Simulation summary

We ran PET-OMAD-S (machine-learned potential) on WMoSi4 (Cmmm) (-3% biaxial strain in the (100) plane) and found that its average volume per atom is 12.7 Å³ per atom.
We ran DFT-LDA on AlInGa6P2As6 (Cm, no. 8) and found that its average volume per atom is 22.1 Å³ per atom.
When rock salt caesium chloride is calculated with GW (G₀W₀@PBEsol), the theoretical band-gap energy is 7.62 eV. In the lab, CsCl (CsCl type, Pm-3m) shows a band gap of 8.3 eV (mostly low-temperature values).
When SnGe3Se2Te2 (Pm) is calculated with optB86b-vdW (remark: doubtful: it includes the strain energy of another functional's geometry), the ΔEf is -0.22 eV per atom.